DFT results

Formula & Symmetry & Theory & Remark & Energy of mixing from Ni8Cu and Pt8Cu in the I4/mmm structure [meV/atom] \\
\hline
Ni7PtCu & Fmm2, orthorhombic & SOGGA & doubtful: it includes the strain energy of another functional's geometry & -17.43 \\
Ni4Pt4Cu & I4/mmm, tetragonal & AM05 & doubtful: it includes the strain energy of another functional's geometry & -11.58 \\